Formula; Case; Functional; Remark; Result
p(2×1)-O/Mo(110) (0.5 ML, threefold hollow); "surface Mo atom (bonded to O and 10 Mo, and to N of the adsorbate; 0.9 Å below the adsorbate-free surface's top heavy atom; one of 2 alike) beside the adsorbed product of the step Ti(NMe2)4 → Ti(NMe2)3* + NMe2*, at a coverage of 0.89/nm²"; r2SCAN+rVV10; the product may have lower forms; "molybdenum–oxygen bond length 2.17 Å; d_min(Mo–Mo) 2.57 Å; longest Mo–Mo bond 3.35 Å; bond length between surface Mo and adsorbate N 2.35 Å"
α-cristobalite SiO2(101) with 4.9 single silanols per nm²; Mo atom (bonded to O and 4 Cl, and to O of the surface) of intact adsorbed MoOCl4, coverage 0.61 per nm²; r2SCAN+rVV10; -; "molybdenum–oxygen bond length 1.65 Å; shortest Mo–Cl bond length 2.29 Å; maximum Mo–Cl bond length 2.34 Å; adsorbate–surface Mo–O bond length 2.47 Å; Δz above the uppermost heavy atom of the adsorbate-free surface 2.0 Å"
(2×1)-reconstructed Si0.5Ge0.5(100) with each dimer atom capped by a single H; "Mo atom (in Cl2HMoO; bonded to O, H and 2 Cl, and to Ge of the surface) of reacted MoO2Cl2 (split into Cl2HMoO (with H from the slab, on Ge) and O (on Si)), at a coverage of 0.82/nm²"; r2SCAN+rVV10; "one random arrangement of the alloy; other products may be lower"; "molybdenum–oxygen bond length 1.66 Å; molybdenum–hydrogen bond length 1.68 Å; shortest Mo–Cl bond length 2.27 Å; maximum Mo–Cl bond length 2.28 Å; adsorbate–surface Mo–Ge bond length 2.63 Å; Δz above the uppermost heavy atom of the adsorbate-free surface 2.4 Å"
bare NiSi (010) substrate (Pnma axes, b < a, c); Mo atom (bonded to O and 4 Cl, and to Si and Ni of the surface) of intact adsorbed MoOCl4, at a coverage of 0.89/nm²; r2SCAN+rVV10; "the thin slab distorts; the surface is metastable, as it has a lower form; at best metastable, as a reacted form is lower"; "molybdenum–oxygen bond length 1.84 Å; shortest Mo–Cl bond length 2.31 Å; maximum Mo–Cl bond length 2.65 Å; adsorbate–surface Mo–Si bond length 2.54 Å; adsorbate–surface Mo–Ni bond length 2.76 Å; Δz above the uppermost heavy atom of the adsorbate-free surface 2.0 Å"